First-principles data

r2SCAN on HSE06 geometries gives a carbon dopant on a silicon site neighboring a germanium dopant on a silicon site (C_Si–Ge_Si) in α-quartz silica (charge -1, spin 1/2, about C1 symmetry, nucleus: Si with 4 O at 1.58 to 1.63 Å, 3.25 Å from the atom with the most spin) (remark: this charge is never the stable one; the isotropic part lacks core polarization) an A_iso(²⁹Si) of -29.4 MHz and a ²⁹Si anisotropic hyperfine parameter b (with A∥ = a + 2b) of -1.39 MHz.
optB88-vdW//rev-vdW-DF2 predicts that Rh(acac)(CO)2* → Rh(CO)2* + acac* on Rh(111) (acac: acetylacetonate) (remark: this method puts whole depositions too far uphill) has a reaction energy at infinite separation of the adsorbed species of 0.35 eV.
ωB97M-V//ωB97X-D3(BJ) predicts that gaseous CF2CI (remark: not checked against measurements) has an IE_ad of 8.80 eV.
r2SCAN+rVV10 predicts that wurtzite Al0.75Sc0.25N with 6.25% Be on the cation sublattice compensated by V_N on 2.08% of N sites (stress-free, one quasi-random Al33Sc12Be3N47 cell) (remark: not checked against measurements) has a lattice constant a of 3.214 angstrom and a lattice constant c of 5.001 angstrom.
RPBE gives the zirconium monovacancy on the mixed silicon–zirconium termination of CuAl2-type Zr2Si(211) (ideal cut, lowest-energy termination) (remark: the same calculation in r2SCAN missed its lab check on pure metals' adatoms; its lowest form is Si vacancy plus Si on Zr's site; uses lower magnetic states in which it wasn't relaxed; this ideal face wouldn't be stable in equilibrium) a hopping barrier along [-111] of 2.19 eV, an E_f + Em, diffusion ∥ [-111], stoichiometric, 300 °C of 2.52 eV and a hopping barrier along [-111] measured from the deepest metastable state on the hop path of 1.96 eV.
HSE06-D3(BJ)//r2SCAN+rVV10 with a CCSD(T) cluster correction predicts that the etch step (*Ge)2(*GeCl)GeCl + H2O(g) → (*Ge)2(*GeCl)Ge(OH) + HCl(g) (H2O replacing Cl) on chlorine-passivated Ge(100)-2×1 surface with one chlorine atom on each dimer atom (1.28 nm² cell) (remark: not checked against measurements) has a pre-reaction adsorption energy (negative = favorable) of -0.49 eV, a ΔE (separated reactants → separated products) of 0.56 eV, an energy of reaction from infinitely separated reactants to surface-bound products prior to desorption of 0.38 eV and a desorption energy of the gas-phase product of 0.18 eV.
DD-RSH-CAM gives a copper dopant on a magnesium site (Cu_Mg) in magnesium oxide a d_min(Cu–O), q = -1 of 2.21 angstrom and a displacement of Cu from the lattice site in charge state -1 of 0.01 angstrom.
r2SCAN+rVV10 gives a single Mo adatom on Cu(111) with a quarter monolayer of N (remark: this method missed its lab check on metal adatoms; the adatom is metastable, as it's lower once it enters or rearranges the surface; the added element's arrangement is assumed) an E_ads (vs. isolated atom, negative = bound) of -8.201 eV.
rev-vdW-DF2 gives gaseous HfC8H24N4 in the saturated vapor over solid Hf2(NMe2)8 (molecular crystal, space group C2/c, 2 formula units per primitive cell) (remark: this method missed its lab check on differences between like compounds; melting and decomposition are ignored; this method overstates metal-organics' vapor pressures, on average over tenfold; a very soft mode may overstate the entropy and pressure; this functional's sublimation energies depend on the pseudopotentials) a mole fraction x at the 1 Torr vapor-pressure temperature of 1.
HSE06 predicts that hydrogen interstitial close to the amorphous HfO2/amorphous SiO2 interface (2.5 Å into the amorphous SiO2 from interface 2, bonded to 1 O at charge +1, bonded to 1 Si at charge -1) (remark: one site in one model; the H stays a proton, with its electrons on the stack's own atoms; this method missed its lab check) has an isotropic Si-29 hyperfine coupling constant of the atom with the largest spin density, charge state 0 of -1190.2 MHz.
r2SCAN-D4//ωB97X-D3(BJ) predicts that the N-loss channel forming CH2C⁻ in DEA to gaseous CH2CN (parent molecule: cyanomethyl radical) (remark: not checked against measurements) has a thermochemical threshold at 0 K of 5.93 eV.
transition-state theory on optB88-vdW//r2SCAN+rVV10 (no better than guessing on published processes) predicts that the initial uptake of tetraisopropoxohafnium after the inhibitor bis(dimethylamino)dimethylsilane (100 Pa; a full layer wherever it stays) on bare W(110) surface versus an amorphous Si3N4 surface with 4.3 NH2 per nm² and 4.3 NH per nm² (precursor at 10 Pa) (remark: r2SCAN+rVV10 missed its lab check on sticking probabilities; first steps on ideal surfaces, not a film's selectivity; one patch of a glass that a learned potential made; the slab has a lower form; this approach missed its lab check on selectivity; uptake on W(110) may be too high) has a decadic logarithm of the uptake rate ratio r(W(110))/r(Si3N4) at 150 °C of -12.9, a decadic logarithm of the uptake rate ratio r(W(110))/r(Si3N4) at 250 °C of -12.4 and a decadic logarithm of the uptake rate ratio r(W(110))/r(Si3N4) at 350 °C of -11.8.
optB88-vdW//r2SCAN+rVV10 gives H2 adsorbed on clean (110) surface of tungsten (1.13 nm² cell) (remark: not checked against measurements; the adsorbed molecule has a nearly broken bond) a non-dissociative adsorption energy (negative if bound) of -0.35 eV.
transition-state theory on r2SCAN-D4//PBE0-D3(BJ) with Lindemann falloff predicts that the gas-phase reaction AlH2F → AlH + HF (remark: the same calculation in ωB97M-V missed its lab check on main-group rates; the saddle lies below the separated products) has a log10(k/s⁻¹) at 300 °C and 100 Pa N2 of -17.4.
LDA on r2SCAN+rVV10 geometries gives a free-standing (101) film of 6 cation layers cut from tetragonal (P42/nmc) HfO2 (indexed on a 3.6 × 3.6 × 5.2 Å cell, bare, doped with 2 N for O and 1 O vacancy per 45 Å² cell, dopants in the second cation layer) (remark: the same calculation in r2SCAN+rVV10 missed its lab check; the doped film is only metastable; the doped film is only metastable with the dopants in the middle) a segregation energy E_seg relative to the slab center (negative = favorable) of -0.582 eV per N.
PBEsol (partly with r2SCAN force constants) + T-matrix and Boltzmann transport gives a niobium dopant on a germanium site (Nb_Ge) in zinc-blende Ge0.5Si0.5 (ordered model, charge +1, Nb relaxed off the site, no free-carrier scattering, 1e20 defects/cm³) (remark: the same calculation in r2SCAN missed its lab check on dopants that give free carriers; from a small supercell, whose images affect the defect strongly; the real, disordered material conducts heat much less well) an average phonon-defect scattering rate at 0.5 THz due to force-constant changes only of 0.044 ns⁻¹, an average phonon-defect scattering rate at 1 THz due to force-constant changes only of 0.76 ns⁻¹, an average phonon-defect scattering rate at 1.5 THz due to force-constant changes only of 4.9 ns⁻¹, an average phonon-defect scattering rate at 2 THz due to force-constant changes only of 39 ns⁻¹, an average phonon-defect scattering rate at 3 THz due to force-constant changes only of 81 ns⁻¹ and an average phonon-defect scattering rate at 4 THz due to force-constant changes only of 77 ns⁻¹.
r2SCAN with HSE06 band edges gives a strontium dopant on an yttrium site (Sr_Y) in bixbyite yttrium oxide (on the 8a site with 6 O neighbours at a mean 2.28 Å, in the growth that favours it most, with chemical potentials relative to the elements of -4.89 eV for Sr and -8.04 eV for Y) (remark: not checked against measurements) a formation energy in the +1 charge state with the Fermi level at the valence band maximum of 2.13 eV, a formation energy in the -1 charge state with the Fermi level at the valence band maximum of 2.74 eV and a defect formation enthalpy with the Fermi energy at midgap of -0.08 eV.
r2SCAN-D4//ωB97X-D3(BJ) predicts that F⁻ production by DEA to gas-phase PF5 with PF4 as the neutral fragment (remark: not checked against measurements) has a thermochemical threshold at 0 K of 2.13 eV.
a collision-limit estimate on ωB97M-V//PBE0-D3(BJ) gives the gas-phase reaction PMe2(hmds) → PMe2 + hmds (hmds: bis(trimethylsilyl)amido) (remark: not checked against measurements) a log₁₀ of the upper-bound high-pressure-limit rate coefficient in s⁻¹ at 200 °C of -17.0, a log₁₀ of the upper-bound high-pressure-limit rate coefficient in s⁻¹ at 300 °C of -10.4 and a log₁₀ of the upper-bound high-pressure-limit rate coefficient in s⁻¹ at 400 °C of -5.8.
r2SCAN-D4//ωB97X-D3(BJ) predicts that the gas-phase dissociation Ir(EtCp)(CO)2 → Ir(CO)2 + EtCp (remark: not checked against measurements) has a bond strength (BDE, 0 K) of 4.08 eV.
ωB97X-D3(BJ) gives gaseous SiF4(thf) (name: tetrafluoro(tetrahydrofuran)silicon) a smallest silicon–fluorine internuclear separation (central atom to ligand) of 1.583 angstrom, a longest Si(center)–F(ligand) distance of 1.596 angstrom, an interatomic distance d(Si-O) of 2.236 angstrom, a smallest angle subtended at silicon by two bonded fluorine atoms of 100 degrees, a max. bond angle F-Si-F of 118 degrees and a smallest F–Si–O bond angle of 79 degrees.
r2SCAN predicts that an O atom (bonded to 2 In and 1 Ga; 3.01 Å from the defect) at interstitial H (charge +1; as a hydroxyl; nearest metals Zn at 2.6 Å, Ga at 2.7 Å, In at 2.7 Å, Zn at 2.7 Å and Zn at 2.8 Å) in a-InGaZnO4 (cooling rate 270 K/ps) (remark: such values missed their lab check; a learned potential made the glass) has an oxygen-17 quadrupolar coupling C_Q of 5.67 MHz and an electric field gradient asymmetry parameter of 0.21.
r2SCAN+rVV10 gives the reaction C2H5O* → C2H4 + OH* at a full inhibitor layer of ethanol (bound by EtOH + OH* → C2H5O* + H2O; 5.6 per nm²) on Cu2O(100) with 5.6 bridging OH/nm² (model of native copper oxide) (1.43 nm² cell) (remark: this method missed its lab check on layers' densities and losses) a ΔE‡ of 2.42 eV, a reaction energy with products adsorbed of 0.67 eV, a reaction energy including product desorption of 0.98 eV and a desorption energy of the gaseous by-product of 0.32 eV.
LC-ωPBE-D3(BJ)/SMD//B3LYP-D4 with no outer waters predicts that the aqueous conversion of [In(C2H6O2)(H2O)5]³⁺ (octahedral, singlet, ligand bound by 1 alcohol OH, protonated at alcohol O and coordinated alcohol O) to [In(C2H6O2)(H2O)6]³⁺ (capped trigonal prismatic, singlet, ligand bound by 1 alcohol OH, protonated at alcohol O and coordinated alcohol O) (balanced by liquid water; ligand, in any protonation state: ethylene glycol) (remark: not checked against measurements) has a Gibbs energy change under standard-state conditions at 25 °C of 19.0 kJ mol⁻¹.